Computed values

According to DFT-PBEsol, the (100) B19 TiPt surface (space group Pmma, #51) (13.7 Å film) has a DOS within ~0.2 eV of EF of 0.978 states/eV per atom.